First-principles data

Sn₃Rh₂ (#194), (112̄0)-oriented surface, 8.3 Å thick layer / r²SCAN+D3(BJ)-ATM / specific surface energy 1.34 J m⁻²
NaRb₂P (#194), (101̄0)-oriented surface, 4.6 Å thick layer / hybrid DFT (HSE06) (remark: doubtful: it includes the strain energy of another functional's geometry) / specific surface energy 0.16 J m⁻²
GaCo₂Nb₂Sb (#122), (110)-oriented surface, 4.1 Å thick layer / DFT (r2SCAN) / specific surface energy 2.15 J m⁻²
K2IrBr6 (Fm-3m), (111) surface, 17.6 Å film / DFT (r2SCAN) / specific surface energy 0.10 J m⁻²
K₂BC₃N₃ (#43), (010)-oriented surface, 13.3 Å thick layer / DFT (r2SCAN) / specific surface energy 0.22 J m⁻²
Sc3PtGa5 (P-62m), (10-10) surface, 22.9 Å film / DFT (r2SCAN) / specific surface energy 1.58 J m⁻²
PtLaMg₂ (#63), (010)-oriented surface, 15.5 Å thick layer / hybrid DFT (HSE06) (remark: doubtful: it includes the strain energy of another functional's geometry) / specific surface energy 0.88 J m⁻²
Rh₆Ti₂B (#225), (111)-oriented surface, 13.5 Å thick layer / PET-OMat-S (machine-learned potential) / specific surface energy 2.07 J m⁻²
Cr₈N (#136), (100)-oriented surface, 4.1 Å thick layer / SevenNet-l3i5 (machine-learned potential) / specific surface energy 3.51 J m⁻²
Ir₅Mo (#12), (010)-oriented surface, 7.7 Å thick layer / PET-MAD-S 1.6 (machine-learned potential) / specific surface energy 3.21 J m⁻²
Cr₂NiS₄ (#12), (001)-oriented surface, 5.1 Å thick layer / MACE-MPA-0 (machine-learned potential) / specific surface energy 0.87 J m⁻²
NiCoRu₂ (#187), (112̄0)-oriented surface, 7.8 Å thick layer / PET-OMat-S (machine-learned potential) / specific surface energy 2.64 J m⁻²
Ta4Nb5 (I4/mmm), (100) surface, 4.9 Å film / DFT (PBEsol) / specific surface energy 2.63 J m⁻²
Al₂BP₂As (#119), (100)-oriented surface, 5.5 Å thick layer / DFT (PBEsol) / specific surface energy 0.96 J m⁻²
Pd5Ni (P4/mmm), (101) surface, 5.3 Å film / DFT (PBEsol) / specific surface energy 2.04 J m⁻²
PdSc₂Si₂ (#127), (100)-oriented surface, 12.6 Å thick layer / DFT (LDA) (remark: doubtful: it includes the strain energy of another functional's geometry) / specific surface energy 1.97 J m⁻²